cubic IrFe4Ti [F-43m], ε_[001] = +2.4%, uniaxial / PBEsol / density 10.72 g/cm³ / mean distance to the nearest neighbour 2.438 Å / shortest distance from Ir to its first shell of neighbours 2.717 Å / longest distance from Ir to its first shell of neighbours 2.858 Å / mean transverse strain -0.755 %
rhombohedral In2NAs [R3m] / r2SCAN / density 6.138 g/cm³ / mean distance to the nearest neighbour 2.299 Å / lattice constant a 3.891 Å / lattice constant c 19.72 Å / mean distance from the As site to its 4 nearest neighbours 2.569 Å
trigonal Cd2SrN2 [P-3m1] / r2SCAN / density 6.786 g/cm³ / mean distance to the nearest neighbour 2.405 Å / lattice constant a 3.807 Å / lattice constant c 6.639 Å / mean distance from the Cd site to its 4 nearest neighbours 2.403 Å
HfPdMn [I4mm] / r2SCAN (remark: not the ground state) / density 11.11 g/cm³ / mean distance to the nearest neighbour 2.777 Å / lattice constant a 3.290 Å / lattice constant c 9.385 Å / mean distance from the Mn site to its 10 nearest neighbours 2.869 Å
orthorhombic ZnMg3Cu4Pd [Fmm2] / r2SCAN / density 6.438 g/cm³ / mean distance to the nearest neighbour 2.603 Å / lattice constant a 3.717 Å / lattice constant b 11.82 Å / lattice constant c 11.72 Å / mean distance from the Pd site to its 12 nearest neighbours 2.762 Å
NiRu7 [Fm-3m] / r2SCAN / density 11.98 g/cm³ / mean distance to the nearest neighbour 2.658 Å / lattice constant a 7.517 Å / mean distance from the Ni site to its 12 nearest neighbours 2.658 Å
Cr2TaNb2N5 [P1] / PBEsol / density 9.214 g/cm³ / mean distance to the nearest neighbour 2.056 Å / lattice constant a 5.254 Å / lattice constant b 6.070 Å / lattice constant c 6.732 Å / mean distance from the Ta site to its 6 nearest neighbours 2.146 Å
orthorhombic Ga2Sc [Cmcm] / r2SCAN / density 5.546 g/cm³ / mean distance to the nearest neighbour 2.770 Å / lattice constant a 4.221 Å / lattice constant b 14.11 Å / lattice constant c 3.707 Å / mean distance from the Ga site to its 8 nearest neighbours 2.866 Å
monoclinic Ta2TiScO8 [P2] / r2SCAN / density 7.027 g/cm³ / mean distance to the nearest neighbour 1.955 Å / lattice constant a 4.750 Å / lattice constant b 5.686 Å / lattice constant c 5.098 Å / β of the conventional cell 90.17 °
tetragonal CdMgSe2 [I-42d] / HSE06 / density 4.428 g/cm³ / mean distance to the nearest neighbour 2.598 Å / lattice constant a 6.041 Å / lattice constant c 12.11 Å / mean distance from the Cd site to its 4 nearest neighbours 2.660 Å
monoclinic WRh2MnO8 [P2/m] / r2SCAN / density 7.540 g/cm³ / mean distance to the nearest neighbour 1.935 Å / lattice constant a 4.557 Å / lattice constant b 6.065 Å / lattice constant c 4.563 Å / β of the conventional cell 90.24 °
La3CuSiS7 [P63] / PBEsol / density 4.674 g/cm³ / mean distance to the nearest neighbour 2.341 Å / lattice constant a 10.22 Å / lattice constant c 5.760 Å / mean distance from the Si site to its 4 nearest neighbours 2.131 Å [measured: a = 10.28 Å (hexagonal)]
trigonal Sn2PbS3 [P-3m1] / r2SCAN / density 5.929 g/cm³ / mean distance to the nearest neighbour 2.921 Å / lattice constant a 4.148 Å / lattice constant c 10.16 Å / mean distance from the S site to its 6 nearest neighbours 2.934 Å
orthorhombic yttrium orthosilicate [Pnma] / r2SCAN / density 3.973 g/cm³ / mean distance to the nearest neighbour 1.823 Å / lattice constant a 8.824 Å / lattice constant b 6.797 Å / lattice constant c 7.969 Å / mean distance from the Y site to its first shell of neighbours 2.240 Å [measured: Y2SiO5 (phase not stated): density = 4.49 g/cm³]
HfTa2SiC4 [R3m] / r2SCAN / density 11.82 g/cm³ / mean distance to the nearest neighbour 2.174 Å / lattice constant a 3.129 Å / lattice constant c 30.64 Å / mean distance from the Hf site to its 6 nearest neighbours 2.278 Å
orthorhombic Cd2Ni3Ir3 [Pmmm] / r2SCAN / density 14.39 g/cm³ / mean distance to the nearest neighbour 2.672 Å / lattice constant a 3.720 Å / lattice constant b 3.856 Å / lattice constant c 7.865 Å / mean distance from the Ir site to its 12 nearest neighbours 2.718 Å
pyrochlore-type lanthanum zirconate, biaxially strained by -1% in the (001) plane / HSE06 / density 6.138 g/cm³ / mean distance to the nearest neighbour 2.155 Å / shortest distance from O to its first shell of neighbours 2.087 Å / longest distance from O to its first shell of neighbours 2.325 Å / strain normal to the (001) plane 0.794 % [measured: unstrained La2Zr2O7 (Fd-3m): density = 6.05 g/cm³]
orthorhombic CuAu2 [Cmmm] / r2SCAN / density 16.16 g/cm³ / mean distance to the nearest neighbour 2.745 Å / lattice constant a 4.034 Å / lattice constant b 12.01 Å / lattice constant c 3.883 Å
orthorhombic Ga4Ta3 [Immm] / PBEsol / density 12.27 g/cm³ / mean distance to the nearest neighbour 2.597 Å / lattice constant a 2.820 Å / lattice constant b 4.482 Å / lattice constant c 17.60 Å / mean distance from the Ta site to its first shell of neighbours 2.845 Å
orthorhombic CoTa [Immm] / r2SCAN / density 14.07 g/cm³ / mean distance to the nearest neighbour 2.489 Å / lattice constant a 3.303 Å / lattice constant b 3.784 Å / lattice constant c 13.59 Å / shortest distance from Co to another atom 2.480 Å
rhombohedral CuBaGe2 [R-3m] / r2SCAN / density 6.275 g/cm³ / mean distance to the nearest neighbour 2.718 Å / lattice constant a 4.147 Å / lattice constant c 18.45 Å / mean distance from the Cu site to its 6 nearest neighbours 2.522 Å
rhombohedral Cr6V7 [R-3m] / r2SCAN / density 6.749 g/cm³ / mean distance to the nearest neighbour 2.424 Å / lattice constant a 4.694 Å / lattice constant c 25.86 Å / mean distance from the V site to its first shell of neighbours 2.756 Å
Ti4Au3 [I4/mmm] / r2SCAN / density 10.99 g/cm³ / mean distance to the nearest neighbour 2.755 Å / lattice constant a 3.266 Å / lattice constant c 22.15 Å / mean distance from the Au site to its 12 nearest neighbours 2.943 Å
monoclinic Zn2Pd [C2/m] / r2SCAN / density 9.358 g/cm³ / mean distance to the nearest neighbour 2.632 Å / lattice constant a 8.466 Å / lattice constant b 3.931 Å / lattice constant c 5.293 Å / β of the conventional cell 107.1 °
orthorhombic cadmium germanium arsenide [Amm2] / r2SCAN / density 5.361 g/cm³ / mean distance to the nearest neighbour 2.484 Å / lattice constant a 8.389 Å / lattice constant b 8.294 Å / lattice constant c 11.93 Å / mean distance from the Ge site to its 4 nearest neighbours 2.513 Å [measured: CdGeAs2 (amorphous): density = 5.35 g/cm³ (melt-quenched glass)]
tetragonal ZnCoTa2 [P4/mmm] / r2SCAN / density 13.62 g/cm³ / mean distance to the nearest neighbour 2.678 Å / lattice constant a 2.795 Å / lattice constant c 7.584 Å / mean distance from the Ta site to its 14 nearest neighbours 2.897 Å
tetragonal SnSiP2 [I-42d] / r2SCAN / density 4.001 g/cm³ / mean distance to the nearest neighbour 2.400 Å / lattice constant a 6.551 Å / lattice constant c 8.075 Å / mean distance from the Sn site to its 4 nearest neighbours 2.857 Å
tetragonal SnAuAg4Sb2 [P-4m2] / PBEsol / density 10.32 g/cm³ / mean distance to the nearest neighbour 2.956 Å / lattice constant a 4.248 Å / lattice constant c 8.831 Å / mean distance from the Au site to its 12 nearest neighbours 2.985 Å
tetragonal PbCdRb2Te4 [P42/mcm] / r2SCAN / density 5.653 g/cm³ / mean distance to the nearest neighbour 3.116 Å / lattice constant a 8.917 Å / lattice constant c 7.396 Å
Mg3MnO4 [Cmmm] / r2SCAN (remark: not the ground state) / density 4.092 g/cm³ / mean distance to the nearest neighbour 2.114 Å / lattice constant a 6.045 Å / lattice constant b 8.535 Å / lattice constant c 3.018 Å / mean distance from the Mn site to its 6 nearest neighbours 2.178 Å
tetragonal Mn2STe [I-42d] / r2SCAN (remark: not the ground state) / density 4.147 g/cm³ / mean distance to the nearest neighbour 2.531 Å / lattice constant a 6.008 Å / lattice constant c 11.96 Å / mean distance from the Mn site to its 2 nearest neighbours 2.456 Å
HfWS2Se2 [P-3m1] / rVV10 / density 7.383 g/cm³ / mean distance to the nearest neighbour 2.577 Å / lattice constant a 3.541 Å / lattice constant c 12.10 Å / mean distance from the W site to its 6 nearest neighbours 2.606 Å